## α-cristobalite SiO2(101) with 2.4 OSiMe3 and 2.4 OH per nm², O atom (in a molecule with no bond to the surface; bonded to C and Si; one of 3 alike) of intact adsorbed Si(nPr)(OMe)3, coverage 0.61 per nm²
HSE06 ΔSCF on r2SCAN+rVV10 geometries results
remark: not checked against measurements; one of several forms of this termination
core-level O 1s binding-energy shift (relative to O bonded to C and Si in gaseous Si(nPr)(OMe)3): -0.42 eV

## ZnInGaO4 (indium gallium zinc oxide) (#160), cobalt substitutional on indium (Co_In), ordered model, charge +1, 1 unpaired electron, no free-carrier scattering, 1e20 defects/cm³, averaged over directions
PBEsol (partly with r2SCAN force constants) + T-matrix and Boltzmann transport results
remark: the same calculation in r2SCAN missed its lab check on dopants that give free carriers; the defect's scattering is probably a little low; leaves out scattering by the defect's spin or reorientation; the change in the bonds probably reaches beyond the atoms calculated; the real, disordered material conducts heat much less well; sensitive to a small gap between the defect's levels
lattice thermal conductivity at room temperature with defect scattering from force-constant changes only: 20.3 W/m-K